Computed values

r²SCAN shifted to the HSE06 gap with spin–orbit coupling run on Te2Se in P63mc finished: theoretical onset above band gap = 0.17 eV, onset of direct absorption at 10 per μm = 0.94 eV, direct absorption at 589 nm = 90 per μm, efficiency of an ideal solar cell 0.5 μm thick by direct absorption = 13.1 %
r²SCAN run on La₂AgCuO₂Se₂ in P4̄m2, #115 finished: electron density of states mass = 0.32 m_e, effective density of conduction states at 300 K = 4.5e+18 per cm³, distance to the next conduction band = 0.57 eV, hole mass = 0.83 m_e, hole density of states mass = 1.8 m_e, effective density of valence states at 300 K = 6.2e+19 per cm³
r²SCAN run on MgPd₄Sb in C2/m, #12 finished: unscreened plasma energy of free electrons = 5.65 eV, least unscreened plasma energy over polarisations = 4.85 eV, lowest plasmon = 12.90 eV, plasmonic quality −ε1/ε2 at 633 nm = 0.49, sunlight absorbed by an opaque piece = 34 %, daylight through a 10 nm film = 34 %
r²SCAN with spin–orbit coupling run on tetragonal PbTiO3 in P4mm finished: valence spin splitting = 13 meV, valence spin splitting coefficient α = 0.39 eV Å, conduction spin splitting = 0.00 meV
r²SCAN run on NpRh₃Zn₂ in P3̄m1, #164 finished: states at the Fermi level per eV per atom of its element (Np 6d) = 0.24, states at the Fermi level per eV per atom of its element (Np 5f) = 1.14, states at the Fermi level per eV per atom of its element (Rh 4d) = 0.34, states at the Fermi level per eV per atom of its element (Zn 3d) = 0.007
r²SCAN run on Na₃Ga(PO₄)₂ in P1̄, #2 finished: elastic constant (C44) = 26.2 GPa, elastic constant (C55) = 38.5 GPa, elastic constant (C66) = 24.5 GPa, elastic constant (C14) = 1.9 GPa, elastic constant (C15) = 9.9 GPa, elastic constant (C16) = -7.6 GPa
r²SCAN+rVV10 run on PrTbH₂Cl₄ in P6̄m2, #187 finished: distance to the next valence band = 0.36 eV
r²SCAN+rVV10 run on Sr₂SnSe₃ in C2/c, #15 finished: mean electron mass = 0.24 m_e